Simulation summary

Q: What does r²SCAN give for tetragonal Ba2CaZn2 (space group No. 139)?
A: The formation energy is -0.15 eV per atom.